Crystal	Case	Theory	Remark	Result
HF-dosed β-Si3N4(0001) with 6.0 nm⁻² OH and 6.0 nm⁻² NH, at HF coverage 0.7 nm⁻²	reaction HF(g) → HF(surface, split or whole), 1.50 nm^2 surface supercell	HSE06//r2SCAN+rVV10	not checked against measurements; the starting surface has a lower form	mean reaction energy (from zero up to this coverage) -0.85 eV
GaN(10-10), with one F on each top Ga and one H on each top N, after adsorbing 2.0 HF per nm²	reaction HF(g) → HF(surface, split or whole), 0.99 nm² cell	HSE06//r2SCAN+rVV10	not checked against measurements	mean reaction energy (from zero up to this coverage) -0.42 eV; mean reaction energy (from 1.0 per nm² up to this coverage) -0.42 eV
Rh(111) surface carrying 12.1 adsorbed iodine atoms per nm², with no termination before adsorption	reaction 1/2 I2(g) → I(surface), 0.75 nm^2 surface supercell	rev-vdW-DF2//r2SCAN+rVV10	r2SCAN+rVV10 missed its lab check; a rebuilt layer, which a real surface needn't reach; r2SCAN+rVV10's magnetism here may be an artefact	mean reaction energy (from zero up to this coverage) -1.09 eV; mean reaction energy (from 8.0 per nm² up to this coverage) -0.39 eV
4H-SiC(0001), with one H on each top Si atom, after replacing 6.1 H per nm² by Br	reaction H(surface) + 1/2 Br2(g) → Br(surface) + 1/2 H2(g), 0.98 nm² cell	HSE06//r2SCAN+rVV10	r2SCAN+rVV10 missed its lab check on metals; on the hexagonally stacked one of this polytype's two terraces	mean reaction energy (from zero up to this coverage) -1.00 eV
initially clean Ge(100)-p(2×2) with buckled dimers after adsorption of 12.5 S atoms per nm²	reaction H2S(g) → S(surface) + H2(g), 1.28 nm^2 surface supercell	HSE06//r2SCAN+rVV10	r2SCAN+rVV10 missed its lab check on metals; a rebuilt layer, which a real surface needn't reach	mean reaction energy (from zero up to this coverage) -0.49 eV
restructured fluorinated hexagonal-La2O3(0001) slab with F, after exchanging 1.7 O per nm² for 2 F each	reaction O(surface) + F2(g) → 2 F(surface) + 1/2 O2(g), 1.20 nm^2 surface supercell	r2SCAN+rVV10	not checked against measurements	mean reaction energy (from zero up to this coverage) -5.32 eV
hydroxylated rutile SnO2(110) slab (OH_t = 4.7 nm⁻², OH_b = 4.7 nm⁻²) after OH→Br exchange of 2.3 nm⁻²	reaction OH(surface) + HBr(g) → Br(surface) + H2O(g), 1.29 nm^2 surface supercell	rev-vdW-DF2//r2SCAN+rVV10	not checked against measurements; sensitive to the slab's thickness	mean reaction energy (from zero up to this coverage) -0.41 eV; mean reaction energy (from 0.8 per nm² up to this coverage) -0.38 eV
initially bare Nb(110), after adsorbing 1.1 H per nm²	reaction 1/2 H2(g) → H(surface), 0.92 nm² cell	rev-vdW-DF2//r2SCAN+rVV10	r2SCAN+rVV10 missed its lab check	mean reaction energy (from zero up to this coverage) -0.93 eV
H-covered ZrN(100) at a coverage of 19.1 H atoms/nm², starting from the clean surface	reaction H(g) → H(surface), 0.84 nm^2 surface supercell	r2SCAN+rVV10	not checked against measurements; a rebuilt layer, which a real surface needn't reach	mean reaction energy (from zero up to this coverage) -2.43 eV
Ir(100) surface carrying 3.4 adsorbed nitrogen atoms per nm², with no termination before adsorption	reaction NH3(g) → N(surface) + 3/2 H2(g), 1.18 nm^2 surface supercell	RPBE//r2SCAN+rVV10	r2SCAN+rVV10 missed its lab check; a rebuilt layer, which a real surface needn't reach	mean reaction energy (from zero up to this coverage) 0.90 eV
initially clean Si(100)-p(2×2) with buckled dimers after adsorption of 13.5 I atoms per nm²	reaction 1/2 I2(g) → I(surface), 1.18 nm^2 surface supercell	RPA@PBEsol//r2SCAN+rVV10	r2SCAN+rVV10 missed its lab check on metals; a rebuilt layer, which a real surface needn't reach	mean reaction energy (from zero up to this coverage) -0.95 eV